Calculated properties

Crystal	Symmetry	Case	Method	Remark	Result
monoclinic HfO2	P21/c	vacancy of Hf next to a vacancy of O	r²SCAN	-	lowest energy found relative to the nearest pair (charge -2, 4.98 Å apart) 1.79 eV
hexagonal GaN	-	substitutional aluminum impurity at the gallium site neighboring the gallium vacancy	r²SCAN	-	lowest energy found relative to the nearest pair (charge -3, 4.5 Å apart) 0.07 eV
4H-CSi	-	substitutional scandium impurity at the silicon site neighboring the carbon vacancy	r²SCAN	-	lowest energy found relative to the nearest pair (charge -1, 3.61 Å apart) 2.38 eV
zinc-blende AsGa	#216	substitutional indium impurity at the gallium site neighboring a substitutional sulfur impurity at the arsenic site	r²SCAN	-	lowest energy found relative to the nearest pair (charge +1, 4.7 Å apart) 0.17 eV
zircon-type HfO4Si	-	substitutional phosphorus impurity at the silicon site neighboring a silicon antisite on the hafnium site	r²SCAN	-	lowest energy found relative to the nearest pair (charge +1, 4.65 Å apart) 0.56 eV
CuAu-type In0.5Ga0.5As	-	substitutional sulfur impurity at the arsenic site neighboring a substitutional tellurium impurity at the arsenic site, an ordered alloy	r²SCAN	-	lowest energy found relative to the nearest pair (charge +2, 5.87 Å apart) -0.06 eV; lowest energy found relative to the nearest pair (charge +2, 5.92 Å apart) -0.07 eV
β-Ga2O3	#12	substitutional fluorine impurity at the oxygen site neighboring a substitutional titanium impurity at the gallium site	r²SCAN	-	lowest energy found relative to the nearest pair (charge +2, 3.64 Å apart) -0.08 eV
zinc-blende GaSb	#216	substitutional silicon impurity at the antimony site neighboring a substitutional zinc impurity at the gallium site	r²SCAN	-	lowest energy found relative to the nearest pair (charge -2, 5.09 Å apart) -0.22 eV
zinc-blende InP	-	phosphorus antisite on the indium site neighboring a substitutional zinc impurity at the indium site	r²SCAN	-	lowest energy found relative to the nearest pair (charge +1, 5.91 Å apart) 0.12 eV
wurtzite AlN	P63mc	Li on Al's site next to Ti on Al's site	r²SCAN	-	lowest energy found relative to the nearest pair (charge -1, 4.37 Å apart) 0.49 eV
zinc-blende SiGe	F-43m	B on Si's site next to B on Si's site, an ordered alloy	r²SCAN	B_Si–B_Si(-2) can rearrange into a lower defect	lowest energy found relative to the nearest pair (charge -2, 5.55 Å apart) -0.16 eV
C	#227	substitutional oxygen neighboring substitutional tin	r²SCAN	-	lowest energy found relative to the nearest pair (charge +2, 2.52 Å apart) 2.46 eV; lowest energy found relative to the nearest pair (charge +2, 2.95 Å apart) 2.21 eV; lowest energy found relative to the nearest pair (charge +2, 3.56 Å apart) 2.83 eV